Task: estimate the r2SCAN+U result for CuBe4O5 (space group Ama2).
Answer: mass density 4.00 g/cm^3 and E_compound − E_competing phases 33 meV per atom

As measured, In2O (phase not stated) has a density of 6.99 g/cm³.
Task: estimate the r2SCAN+U result for In2O (diindium monoxide) (space group No. 164).
Answer: mass density 6.61 g/cm^3 and density of states at the Fermi energy 0.203 per eV per atom

Q: What does r2SCAN+rVV10 give for NiHfSe4 (space group No. 2)?
A: The formation enthalpy is -0.88 eV per atom.

Q: What does r2SCAN+rVV10 give for RuTa2O7 (space group No. 8)?
A: The atomic volume is 13.4 Å^3/atom.

Q: What does r²SCAN give for the (10-10) surface of Co2AlGe (space group P-6m2)?
A: The specific surface energy is 1.27 J m-2.

Q: What does r²SCAN give for MnFe (space group P4/nmm)?
A: The atomic volume is 12.9 Å^3/atom.

Task: estimate the r²SCAN result for ZrMn2CoIr4Ga2 (space group No. 123).
Answer: atomic volume 14.2 Å^3/atom

Q: What does r2SCAN+U give for Li3MnAl2NbO7 (space group No. 156)?
A: The bulk elastic modulus is 150 GPa.

Q: What does r²SCAN give for the (331) surface of L21 Cu2MnAl?
A: The specific surface energy is 1.73 J m-2.

Task: estimate the r²SCAN result for RbBeNbO4 (space group Pna21).
Answer: mass density 3.67 g/cm^3, E_compound − E_competing phases 70 meV per atom and cohesive energy E_c 5.90 eV per atom

Q: What does r²SCAN give for CuZr2N3 (space group No. 194)?
A: The mass density is 6.03 g/cm^3, the E_compound − E_competing phases is 34 meV per atom and the cohesive energy E_c is 6.31 eV per atom.

Task: estimate the HSE06+D3 result for C16H2O6N16Se18S2 (space group No. 2).
Answer: atomic volume 17.4 Å^3/atom